compound, space group, case, theory, remark, result
intermetallic Au₅Ag₄Zn₄, I4/m, "(110) face, 14.2 Å thin film", HSE06 hybrid DFT, -, work function 3.9 eV
Zr3Pd4Ge2Si2, C2/m, "neutral Pd-on-Ge antisite, 33-atom cell", r2SCAN meta-GGA, -, density of states N(E) averaged over approximately EF ± 0.4 eV 0.418 states/eV per atom
L12 YPd₃, -, "(111) face, 9.4 Å thin film", r2SCAN meta-GGA, -, γ_surf 1.5 J/m^2
YbCuSb (ytterbium copper antimonide), P6₃mc, "(112̄0) face, 4.5 Å thin film", DFT (PBEsol), doubtful, valence band maximum below the vacuum level 3.5 eV
ScTiAs₂ (scandium titanium arsenide), C2/m, -, r2SCAN meta-GGA, -, density of states N(E) averaged over approximately EF ± 0.4 eV 0.490 states/eV per atom; enthalpy of mixing ΔH_mix from the P63/mmc end members ScAs and TiAs 43.04 meV atom⁻¹
WMoSe₂Te₂, -, two-dimensional structure, HSE06 hybrid DFT, -, computed largest spacing between adjacent energy levels near the Fermi level 1.605 eV; computed energy of the lowest unoccupied state relative to the highest occupied state 1.605 eV
LiBaPO₄ (lithium barium phosphate), Cc, "silicon replacing phosphorus, 1 of 6 replaced", HSE06 hybrid DFT, -, substitutional energy 2.3 eV
Y3C, Immm, -, DFT (PBEsol), -, E_form -0.2 eV/atom
intermetallic Fe₄Zn₃, I4/mmm, "(001) face, 10.0 Å thin film", r2SCAN meta-GGA, -, net magnetization 1.4 μB per atom
TaNb2C3, C2/m, "neutral Nb vacancy (site 3 of 3), 36-atom cell, from the pure elements", HSE06 hybrid DFT, doubtful: it includes the strain energy of another functional's geometry, energy of formation 4.7 eV
Cs₄IrO₄ (cesium iridium oxide), C2/m, -, r2SCAN meta-GGA, -, net magnetization 0.3 μB per atom
NbWPd2Si2, P21/m, -, TM, doubtful: it includes the strain energy of another functional's geometry, E_form -0.5 eV/atom